Formula & Space group & Case & Method & Remark & Result & measured \\
\hline
CdTe & P63/mmc & - & PBE+D3(BJ) & - & formation energy from the elements -0.24 eV atom⁻¹ & CdTe (F-43m): formation enthalpy -24.3 kcal/mol (298 K) \\
orthorhombic B5In3N8 & Pmm2, #25 & - & DFT-r2SCAN & doubtful: it includes the strain energy of another functional's geometry & formation energy from the elements -0.25 eV atom⁻¹ & - \\
trigonal AlGa3N4 & P3m1, #156 & -0.5% biaxial strain in the (0001) plane & DFT-PBEsol & - & directional harmonic mean hole mass ⟨1/m_h*⟩⁻¹ 0.536 m_0 & - \\
YLuO3 & R-3c & - & DFT-r2SCAN & doubtful: it includes the strain energy of another functional's geometry & formation energy from the elements -3.83 eV atom⁻¹ & - \\
tetragonal Hg2Si2Sr & I4/mmm, #139 & - & PET-OMat-S (machine-learned potential) & - & formation energy from the elements -0.16 eV atom⁻¹ & - \\
monoclinic GeN8Si5 & Cc, #9 & +1% biaxial strain in the (001) plane & DFT-PBEsol & doubtful & directional harmonic mean hole mass ⟨1/m_h*⟩⁻¹ 1.345 m_0 & - \\
orthorhombic AlBa4FeNb2O12 & Amm2, #38 & - & CHGNet 0.3.0 (machine-learned potential) & - & average volume per atom 13.7 Å3/atom & - \\
cubic tricopper germanide & Pm-3m, #221 & - & DFT-PBEsol & - & electronic density of states near the Fermi level (within about 0.2 eV) 0.310 states/eV per atom; average v_F 9.870 10⁵ m/s; G_H 48.99 GPa; isotropic Young's modulus in the Voigt–Reuss–Hill (VRH) scheme 132.3 GPa; c11 196.7 GPa; c12 123.3 GPa & - \\
trigonal Ge2SiSn & P3m1, #156 & +1.5% biaxial strain in the (0001) plane & DFT-PBEsol & - & unit-cell parameter a 4.162 angstrom; lattice parameter c 20.27 angstrom; ρ 4.785 g/cm^3; average nearest-neighbor distance 2.491 angstrom; shortest bond length from Sn to its first coordination sphere 2.592 angstrom; first-shell Sn bond distance (max.) 2.657 angstrom & - \\
CsCl-type CaHg & Pm-3m & - & PBE+D3 & - & average volume per atom 26.5 Å3/atom & - \\
orthorhombic BaO6PbZr2 & Amm2, #38 & -1% biaxial strain in the (100) plane & DFT-PBEsol & - & effective mass of electrons 0.70 m_0 & - \\
rhombohedral zinc silicon nitride & R3m, #160 & +1.6% biaxial strain in the (0001) plane & DFT-PBE & - & strain energy per atom 5.965 meV atom⁻¹; average of the two in-plane principal stresses (tension taken as positive) 5.864 GPa & - \\
hexagonal Ag5Sr2Zn5 & P6mm, #183 & +1.5% biaxial strain in the (0001) plane, other dimensions held & DFT-PBE & - & average nearest-neighbor distance 2.807 angstrom; shortest bond length from Sr to its first coordination sphere 3.363 angstrom; first-shell Sr bond distance (max.) 3.695 angstrom & - \\
hexagonal Ga2SeTe & P-6m2, #187 & - & r2SCAN+rVV10 & doubtful: it includes the strain energy of another functional's geometry & formation energy from the elements -0.51 eV atom⁻¹ & - \\
fluorite-type PtAl2 & Fm-3m & -2% biaxial strain in the (001) plane & DFT-PBE & without LO-TO splitting & maximum zone-center phonon frequency (no LO-TO splitting) 306 cm⁻¹ & - \\
trigonal GeSi3 & P3m1, #156 & - & PET-MAD-S 1.6 (machine-learned potential) & - & lowest zone-centre optic mode frequency (negative when imaginary) 102.2 cm⁻¹ & - \\